First-principles data

We ran r²SCAN+rVV10//rev-vdW-DF2 on the reaction CH2N* → HCN* + H* on Si-terminated Mo3Si(110) precovered with 17.7 Si per nm² (1.35 nm² cell) (remark: the same calculation in rev-vdW-DF2 missed its lab check on clean surfaces' barriers; the surface itself rearranges; the search may have missed a lower arrangement of the layer) and found that its ΔE_TS relative to the clean surface (gas-phase reference for both) is 0.08 eV.
When the reaction Ru(CH3)Cp(CO)2* → RuCp(CO)2* + CH3* on Ru(0001) precovered with 10.1 O per nm² (1.59 nm² of surface per periodic cell) is calculated with rev-vdW-DF2 (remark: this method missed its lab check on clean surfaces' barriers; it binds differently on the clean surface), the ΔE_TS relative to the clean surface (gas-phase reference for both) is 2.33 eV.
We ran RPBE//rev-vdW-DF2 on Rh(acac)3* → Rh(CH₃C(O)CHC(CH₂)O)(acac)2* + H* on NH-modified Rh(211) (NH coverage 5.6 nm⁻²) (1.78 nm² cell, acac: acetylacetonate) (remark: it binds differently on the clean surface) and found that its ΔE_TS relative to the clean surface (gas-phase reference for both) is 0.33 eV.
When the reaction Ni(CH2CHCH2)2* → Ni(CH2CHCH2)(CH2CHCH)* + H* on Ni/Si-terminated NiSi(111) precovered with 1.7 CH2CHCH2 per nm² (1.16 nm² cell) is calculated with rev-vdW-DF2 (remark: this method missed its lab check on clean surfaces' barriers; the layer rearranges into a higher form than its reference, and a lower one may exist; it binds differently on the clean surface), the ΔE_TS relative to the clean surface (gas-phase reference for both) is 0.62 eV.
We ran RPBE//rev-vdW-DF2 on the reaction AlH3(N(CH3)3)* → AlH2(N(CH3)3)* + H* on Al-terminated Al3Ta(110) precovered with 8.6 CH3O per nm² (1.4 nm² of surface per periodic cell) (remark: the layer has a lower arrangement that the search missed; the surface itself rearranges; the layer rearranges into a higher form than its reference, and a lower one may exist; only an estimate, as no saddle converged; it binds differently on the clean surface; the clean surface's value is doubtful) and found that its ΔE_TS relative to the clean surface (gas-phase reference for both) is 2.17 eV.
When the surface step N₂H₄* + F* → NH₂NH* + HF* on an Mo(321) slab carrying 10.8 preadsorbed F atoms per nm² (1.11 nm² of surface per periodic cell) is calculated with r²SCAN+rVV10//rev-vdW-DF2 (remark: the same calculation in rev-vdW-DF2 missed its lab check on clean surfaces' barriers; it binds differently on the clean surface), the ΔE_TS relative to the clean surface (gas-phase reference for both) is 1.33 eV.
We ran r²SCAN+rVV10//rev-vdW-DF2 on the reaction AlH3(N(CH3)3)* → AlH3* + N(CH3)3* on Al-terminated γ-TiAl(110) precovered with 7.3 Br per nm² (1.37 nm² of surface per periodic cell) (remark: the same calculation in rev-vdW-DF2 missed its lab check on clean surfaces' barriers; the layer has a lower arrangement that the search missed; the barrier may be too high, as the path starts above the reactants' lowest state; the saddle has no imaginary mode on a rigid slab; the surface itself rearranges; counts from the reactant's rearranged layer; the top may be too high, as its layer is in a higher form than the reactant's; may include a further rebuilding of the surface; the slab's lower magnetic state isn't used) and found that its ΔE_TS relative to the clean surface (gas-phase reference for both) is 0.02 eV.
We ran optB88-vdW//rev-vdW-DF2 on the decomposition of CH₃OH* to CH₃O* + H* over Ir(211) in the presence of coadsorbed cyclopentadienyl (Cp) at 1.6 nm⁻² (1.82 nm² of surface per periodic cell) (remark: the same calculation in rev-vdW-DF2 missed its lab check on clean surfaces' barriers; the clean surface's cell may differ in width) and found that its ΔE_TS relative to the clean surface (gas-phase reference for both) is 0.05 eV.
When Nb(CH₃)₃Cl₂(ads) → Nb(CH₃)₃Cl(ads) + Cl(ads) on Si-terminated NbSi₂(101̄2) at an Cl precoverage of 7.8 nm⁻² (1.53 nm² of surface per periodic cell) is calculated with optB88-vdW//rev-vdW-DF2 (remark: the same calculation in rev-vdW-DF2 missed its lab check on clean surfaces' barriers; the layer has a lower arrangement that the search missed; the surface itself rearranges; the layer rearranges into a higher form than its reference, and a lower one may exist; it binds differently on the clean surface), the ΔE_TS relative to the clean surface (gas-phase reference for both) is 4.21 eV.
We ran RPBE//rev-vdW-DF2 on the elementary step AlCl₃* → AlCl₂* + Cl* on Al₃Sc(111) (Al/Sc termination, I precoverage 5.2 nm⁻²) (1.16 nm² of surface per periodic cell) (remark: the saddle has no imaginary mode on a rigid slab; the layer rearranges into a higher form than its reference, and a lower one may exist; it binds differently on the clean surface) and found that its ΔE_TS relative to the clean surface (gas-phase reference for both) is 1.60 eV.
When the reaction TiCpCl3* → Ti(cyclo[CCHCHCHCH])Cl3* + H* on Al-terminated Al3Ti(110) precovered with 7.1 CH3 per nm² (1.4 nm² of surface per periodic cell) is calculated with RPBE//rev-vdW-DF2 (remark: the layer has a lower arrangement that the search missed; the search may have missed a lower arrangement of the layer; the layer is metastable; it binds differently on the clean surface), the ΔE_TS relative to the clean surface (gas-phase reference for both) is 2.50 eV.
We ran r²SCAN+rVV10//rev-vdW-DF2 on the elementary step Ni(CO)₄* → Ni(CO)₃* + CO* over the Si termination of NiSi₂(111) in the presence of preadsorbed hydrogen (5.2 atoms/nm²) (1.15 nm² of surface per periodic cell) (remark: the same calculation in rev-vdW-DF2 missed its lab check on clean surfaces' barriers) and found that its ΔE_TS relative to the clean surface (gas-phase reference for both) is -0.15 eV.